DFT results

compound & symmetry & lab value & theory & bulk modulus [GPa] \\
\hline
monoclinic SnGe$_{4}$C & Cm, No. 8 & - & PET-OMat-S (machine-learned potential) & 63 \\
monoclinic Ga$_{6}$P$_{5}$As & C2, No. 5 & - & DFT-PBE & 74 \\
monoclinic Hf$_{2}$Zr$_{2}$Nb$_{2}$C$_{3}$N$_{3}$ & Pm, No. 6 & - & PET-OMat-S (machine-learned potential) & 248 \\
cubic Ge$_{7}$C & P$\bar{4}$3m, No. 215 & - & DFT (r2SCAN) & 85 \\
AlScO3 & C2/m & AlScO3 (orthorhombic perovskite, Pnma): bulk modulus 218 GPa (298 K) & MACE-MPA-0 (machine-learned potential) & 160 \\
rhombohedral La$_{4}$ZrSi$_{2}$O$_{12}$ & R$\bar{3}$, No. 148 & - & MACE-MPA-0 (machine-learned potential) & 166 \\
Al4Sb3As & P-43m & - & DFT (r2SCAN) & 60 \\
cubic ordered AlAs$_{0.75}$P$_{0.25}$ & P$\bar{4}$3m, No. 215 & - & DFT (LDA) & 78 \\
rhombohedral CdCoSn$_{2}$O$_{6}$ & R3, No. 146 & - & SevenNet-0 (machine-learned potential) & 138 \\
Al3As2P & Cmc21 & - & DFT-PBE & 72 \\
tetragonal GeC$_{3}$ & P$\bar{4}$m2, No. 115 & - & PET-OMat-S (machine-learned potential) & 248 \\
ordered In$_{0.5}$Al$_{0.5}$GaO$_3$ & R3, No. 146 & - & MACE-MPA-0 (machine-learned potential) & 186 \\
monoclinic Mg$_{2}$SiGeO$_{6}$ & Cm, No. 8 & - & MACE-MPA-0+D3(BJ) (machine-learned potential) & 159 \\
rhombohedral Al$_{7}$AsSb$_{6}$ & R3m, No. 160 & - & PET-OMAD-S (machine-learned potential) & 53 \\
monoclinic TaNbAsP & Pc, No. 7 & - & DFT-PBE & 182 \\
triclinic CsKTl$_{2}$O$_{2}$ & P$\bar{1}$, No. 2 & - & MACE-MPA-0 (machine-learned potential) & 18 \\
hcp zinc & - & bulk modulus 59.8 GPa (hcp) & PET-OMAD-S (machine-learned potential) & 80 \\
orthorhombic ordered Sc$_{0.8}$Al$_{0.2}$N & Immm, No. 71 & - & PET-OMAD-S (machine-learned potential) & 210 \\
orthorhombic Sc$_{4}$AlInN$_{6}$ & Cmmm, No. 65 & - & DFT-PBE & 194 \\
trigonal CdHg$_{5}$S$_{6}$ & P31m, No. 157 & - & PET-OMat-S (machine-learned potential) & 51 \\
rhombohedral Be$_{3}$ZnS$_{2}$Se$_{2}$ & R3m, No. 160 & - & PET-OMat-S (machine-learned potential) & 74 \\
monoclinic Ga$_{2}$Al$_{2}$As$_{3}$Bi & Pm, No. 6 & - & DFT-PBE & 55 \\
trigonal Pt$_{4}$O$_{4}$SeS$_{3}$ & P3m1, No. 156 & - & rVV10 & 81 \\
rhombohedral K$_{4}$ZnPAs & R3m, No. 160 & - & MACE-MPA-0 (machine-learned potential) & 15 \\